Calculated properties

MACE-MPA-0 (machine-learned potential) gives Pb3SnCd2Te6 (P-3m1, no. 164) (P-3m1 order with 17% unlike pairs) a ΔH_f of -0.37 eV per atom.
HSE06 predicts that C8H4Cr2S8P2 (Cmce) (remark: doubtful: it includes the strain energy of another functional's geometry) has a ΔH_f of 0.53 eV per atom.
RPA@r²SCAN predicts that W2Nb2C3 (C2/m) has a ΔH_f of -0.35 eV per atom.
optB86b-vdW predicts that SnSi8C (R3m) (remark: doubtful: it includes the strain energy of another functional's geometry) has a ΔH_f of 0.28 eV per atom.
HSE06 gives Bi4SeS (P-3m1) (remark: doubtful: it includes the strain energy of another functional's geometry) a ΔH_f of -0.12 eV per atom.
optPBE-vdW predicts that C6H9InF3NO (P21/c) has a ΔH_f of -0.67 eV per atom.
PBEsol gives Cu3BiS4 (P-43m, no. 215) a ΔH_f of -0.24 eV per atom.
r2SCAN gives AgCuAlInS4 (I-4, no. 82) a ΔH_f of -0.77 eV per atom.
r2SCAN predicts that Na2MnF6 (P-31m, no. 162) (spins ferromagnetic) has a ΔH_f of -2.90 eV per atom.
r2SCAN gives CoPtNiSi3 (Pmm2, no. 25) a ΔH_f of -0.31 eV per atom.
MACE-MPA-0 (machine-learned potential) predicts that ZrInAl2 (P4/mmm, no. 123) has a ΔH_f of -0.33 eV per atom.
r2SCAN gives TiZrSnS6 (R3, no. 146) (remark: doubtful: it includes the strain energy of another functional's geometry) a ΔH_f of -1.21 eV per atom.
vdW-DF2 gives Pt3ZrO (Pm-3m, no. 221) a ΔH_f of -0.30 eV per atom.
RPA@PBEsol gives TiCoNiZn (F-43m, no. 216) (remark: doubtful: it includes the strain energy of another functional's geometry) a ΔH_f of -0.33 eV per atom.
vdW-DF-cx gives In5Al2As3Sb4 (R3m, no. 160) (remark: doubtful: it includes the strain energy of another functional's geometry) a ΔH_f of -0.15 eV per atom.
SevenNet-l3i5 (machine-learned potential) predicts that CaCdCu4O6 (P21/m, no. 11) has a ΔH_f of -1.03 eV per atom.
HSE06 predicts that ZrRuSi (P-62m, no. 189) (remark: doubtful: it includes the strain energy of another functional's geometry) has a ΔH_f of -1.09 eV per atom.
r2SCAN gives Pb2FeH6 (Fm-3m, no. 225) a ΔH_f of 0.21 eV per atom.
PBEsol predicts that Ag2ZnSnS4 (I-42m, no. 121) has a ΔH_f of -0.39 eV per atom.
HSE06 gives Na4CuBr5 (R3m, no. 160) a ΔH_f of -1.43 eV per atom.
optB88-vdW gives PdGe (F-43m, no. 216) a ΔH_f of 0.01 eV per atom.
r2SCAN gives YLuH2O2S2 (Pm) a ΔH_f of -2.27 eV per atom.
vdW-DF gives Li6PO5Br (F-43m) a ΔH_f of -2.28 eV per atom.
PBEsol predicts that SrAg2GeS2Se2 (P21212, no. 18) has a ΔH_f of -0.70 eV per atom.
RPA@r²SCAN predicts that TaWIrRh5 (Amm2, no. 38) has a ΔH_f of -0.49 eV per atom.
LDA gives Li2CaY3S6 (C2/m, no. 12) (remark: doubtful: it includes the strain energy of another functional's geometry) a ΔH_f of -2.10 eV per atom.
PBEsol gives Mg2AgAu3Hg10 (Cm, no. 8) a ΔH_f of -0.08 eV per atom.
BEEF-vdW predicts that Co3AgSn3 (Cm, no. 8) (remark: doubtful: it includes the strain energy of another functional's geometry) has a ΔH_f of 0.18 eV per atom.
OFR2 predicts that InGa2NAs2 (P3m1) (remark: doubtful: it includes the strain energy of another functional's geometry) has a ΔH_f of -0.06 eV per atom.
vdW-DF-C09 predicts that CaPbMo2O8 (I-4) (remark: doubtful: it includes the strain energy of another functional's geometry) has a ΔH_f of -2.40 eV per atom.
LDA gives K2Ca2SbBi (P4mm, no. 99) a ΔH_f of -0.85 eV per atom.
revTPSS gives TaNi7 (Fm-3m, no. 225) (remark: doubtful: it includes the strain energy of another functional's geometry) a ΔH_f of -0.11 eV per atom.